Computed values

a perovskite cell of 8 BaZrO$_{3}$ units with 1 of its barium atoms replaced by zinc (P1 crystal, free of mechanical stress) was studied in r2SCAN+rVV10 (remark: not checked against measurements), where its mean distance between barium and its coordinating neighbours equals 2.896 Å, its minimum Ba bond distance d$_{min}$ equals 2.696 Å, its Ba-site ECoN equals 10.7, its maximum atomic displacement of Ba relative to its ideal position equals 0.15 Å, its mean distance between zinc and its coordinating neighbours equals 2.058 Å and its minimum Zn bond distance d$_{min}$ equals 1.983 Å.

Within r2SCAN+rVV10, perovskite BaTiO3 with 1 K for Ba and 1 Ta for Ti in 8 formula units (one quasi-random cell, stress-free, space group Cm) (remark: not checked against measurements) is found to have a mean distance between barium and its coordinating neighbours of 2.827 Å, a minimum Ba bond distance d$_{min}$ of 2.739 Å, a Ba-site ECoN of 11.9, a maximum atomic displacement of Ba relative to its ideal position of 0.13 Å, a mean distance between potassium and its coordinating neighbours of 2.845 Å and a minimum K bond distance d$_{min}$ of 2.758 Å.

a perovskite-type BaTiO$_{3}$/BaSnO$_{3}$ superlattice with (110) interfaces (2 and 2 cation planes in turn, stress-free, space group Pma2) was studied in r2SCAN+rVV10 (remark: not checked against measurements), where its mean distance between barium and its coordinating neighbours equals 2.872 Å, its minimum Ba bond distance d$_{min}$ equals 2.776 Å, its Ba-site ECoN equals 11.9, its maximum atomic displacement of Ba relative to its ideal position equals 0.09 Å, its mean distance between titanium and its coordinating neighbours equals 1.953 Å and its minimum Ti bond distance d$_{min}$ equals 1.822 Å.